Simulation summary

| Compound | Space group | Method | Result |
|---|---|---|---|
| CrCsNpS4 | P-1, No. 2 | r2SCAN+rVV10 shifted to the HSE06 gap | theoretical offset of the absorption onset above the band gap 0.10 eV; direct absorption onset at α = 10 μm⁻¹ 1.24 eV; absorption coefficient at 589 nm from direct transitions 19 per μm; photovoltaic efficiency limit of a 0.5 μm film from direct optical transitions 29.4 % |
| CuFrS4Y2 | Cmcm, No. 63 | r2SCAN meta-GGA | per-atom electron population of the occupied Y(4d) states 1.8; per-atom electron population of the occupied Cu(3d) states 9.7; mean energy of the filled copper 3d states measured from the valence band edge -1.78 eV; per-atom electron population of the occupied S(3p) states 4.9; mean energy of the filled sulfur 3p states measured from the valence band edge -3.00 eV |
| FeNiTa | Imma, No. 74 | r2SCAN meta-GGA | worst-axis resistivity scaling figure of merit ρ0 × λ 15.9 ×10⁻¹⁶ Ω m² |
| Al2GaTe3 | C2/m, No. 12 | HSE06 hybrid DFT | theoretical band gap Eg 1.95 eV |